[r2SCAN] CaMgSc2Zn4 (R-3m), neutral Ca vacancy, 32-atom cell: DOS within ~0.4 eV of EF = 0.538 states/eV per atom
[r2SCAN] SrPd2Ga5 (Immm, no. 71), substitutional lanthanum on the strontium site, 1 out of 4: DOS within ~0.4 eV of EF = 0.291 states/eV per atom
[PBEsol] MnPtNi2N (P4/mmm, no. 123), substitutional cadmium on the manganese site, 1 out of 8 (remark: doubtful: it relaxed to a cell whose proportions differ from the given one's by over 8%): DOS within ~0.4 eV of EF = 0.957 states/eV per atom, spin polarization near the Fermi level = -3.17 %, total magnetic moment per cell = 4.518 μB, maximum atom-resolved spin moment = 2.846 μB
[BEEF-vdW] SrCu3O4 (Pm-3n, no. 223), substitutional indium on the copper site, 1 out of 12: DOS within ~0.4 eV of EF = 0.402 states/eV per atom
[r2SCAN] CsAgCl3 (I4/mmm, no. 139), neutral silver vacancy (4-fold site), 40 atoms per supercell: DOS within ~0.4 eV of EF = 0.272 states/eV per atom
[vdW-DF3-opt2] ordered Ta0.5Nb0.5W3 (Cmmm, no. 65): DOS within ~0.4 eV of EF = 0.429 states/eV per atom
[MS-PBEl] Hf5SnSb2 (C2/c, no. 15): DOS within ~0.4 eV of EF = 0.702 states/eV per atom
[PBEsol] Sn4AsTe7 (P-3m1, no. 164), substitutional bromine on the tellurium site (site 4 of 4), 1 out of 21: DOS within ~0.4 eV of EF = 0.418 states/eV per atom
[optPBE-vdW] TiZrCN (P4mm, no. 99), substitutional boron on the carbon site (next to 5 Ti and 1 Zr), 1 out of 8: DOS within ~0.4 eV of EF = 0.270 states/eV per atom
[PBEsol] L12 NbIr3, substitutional scandium on the niobium site, 1 out of 8: DOS within ~0.4 eV of EF = 0.496 states/eV per atom
[r2SCAN+rVV10] Ni3ZnC (Pm-3m), Al substituting for Zn, 1 in 8: DOS within ~0.4 eV of EF = 0.638 states/eV per atom
[r2SCAN-L] ordered FeS0.5Te0.5 (P4mm, no. 99): DOS within ~0.4 eV of EF = 0.768 states/eV per atom
[LDA] HfNi2Te3 (C2/m, no. 12): DOS within ~0.4 eV of EF = 0.825 states/eV per atom
[PBEsol] Ca2Pt3PdZn4 (C222, no. 21), substitutional aluminum on the zinc site (site 2 of 3), 1 out of 12 (remark: doubtful: it relaxed to a cell whose proportions differ from the given one's by over 8%): DOS within ~0.4 eV of EF = 0.317 states/eV per atom
[r2SCAN] SrPt3Al2 (P6/mmm, no. 191): DOS within ~0.4 eV of EF = 0.283 states/eV per atom
[PBEsol] full-Heusler MnCo2Al: DOS within ~0.4 eV of EF = 0.710 states/eV per atom, spin polarization near the Fermi level = 68.58 %, maximum atom-resolved spin moment = 2.588 μB
[r2SCAN+rVV10] Ni3Zn (I4/mmm), neutral Ni vacancy (site 3 of 3), 32-atom cell: DOS within ~0.4 eV of EF = 0.841 states/eV per atom, spin polarization near the Fermi level = -50.52 %, total magnetic moment per cell = 9.323 μB, maximum atom-resolved spin moment = 0.610 μB
[r2SCAN] SrGaSi (I41md, no. 109): DOS within ~0.4 eV of EF = 0.396 states/eV per atom
[HSEsol] Zr5Ni4Al (P4/m, no. 83), substitutional niobium on the zirconium site (4-fold site), 1 out of 15: DOS within ~0.4 eV of EF = 0.476 states/eV per atom
[PBEsol] Ru2Ni3Cu2 (R3m, no. 160), substitutional silver on the copper site (next to 6 Cu and 6 Ni), doped with 25% silver: DOS within ~0.4 eV of EF = 1.237 states/eV per atom, spin polarization near the Fermi level = -19.89 %, maximum atom-resolved spin moment = 0.459 μB
[vdW-DF-C09] Hf2SSe2Te (Pm) (remark: doubtful): DOS within ~0.4 eV of EF = 0.120 states/eV per atom
[PBEsol] A-site-ordered perovskite EuCu3Mn4O12, substitutional chromium on the manganese site, 1 out of 8 (remark: not the ground state): DOS within ~0.4 eV of EF = 0.559 states/eV per atom, spin polarization near the Fermi level = 65.20 %, total magnetic moment per cell = 30.46 μB, maximum atom-resolved spin moment = 6.248 μB
[BEEF-vdW] Pd7AuAl8 (Cm): DOS within ~0.4 eV of EF = 0.382 states/eV per atom
[HSE06] Hf4SiN2 (Cmcm), neutral Hf interstitial, 42-atom cell: DOS within ~0.4 eV of EF = 0.283 states/eV per atom
[MS-B86bl] Ca4MgIn3 (R-3m): DOS within ~0.4 eV of EF = 0.487 states/eV per atom
[optB86b-vdW] Rh3Bi2S2 (I213, no. 199): DOS within ~0.4 eV of EF = 0.505 states/eV per atom
[SOGGA] Zr2NbPd (P4/mmm, no. 123): DOS within ~0.4 eV of EF = 0.943 states/eV per atom
[SCAN+rVV10] RbDyO2 (R-3m, no. 166): DOS within ~0.4 eV of EF = 0.638 states/eV per atom, spin polarization near the Fermi level = -100 %, maximum atom-resolved spin moment = 4.852 μB
[HISS] Ti3Bi (C2/c, no. 15), substitutional zirconium on the titanium site (10-fold site), 1 out of 24: DOS within ~0.4 eV of EF = 0.630 states/eV per atom
[r2SCAN] Pd18Tl2In25 (C2/m, no. 12), dopants on nearby sites: DOS within ~0.4 eV of EF = 0.260 states/eV per atom, defect–defect interaction energy (negative if attractive) = -0.029 eV
[HSE06+D3(BJ)] 2H-TaSe2, substitutional antimony on the tantalum site, 1 out of 8 (remark: doubtful: the cells may differ in a second way, such as a distortion that only some of them made, so their differences needn't come from the stated change): DOS within ~0.4 eV of EF = 0.380 states/eV per atom
[r2SCAN] Ta2Mo3CrC6 (P3m1, no. 156), neutral molybdenum vacancy (site 2 of 3), 48 atoms per supercell: DOS within ~0.4 eV of EF = 0.448 states/eV per atom